Calculated properties

* LiNO3 [C2/c], Cl substituting for O, 1 in 18: DFT (LDA) (remark: doubtful: it includes the strain energy of another functional's geometry) substitutional energy 2.80 eV
* 1T-titanium(IV) sulfide, Y atom occupying a Ti lattice site ($\mathrm{Y_{Ti}}$), on 1 of 9 sublattice sites: r2SCAN-L (remark: doubtful: it includes the strain energy of another functional's geometry) substitutional energy -0.03 eV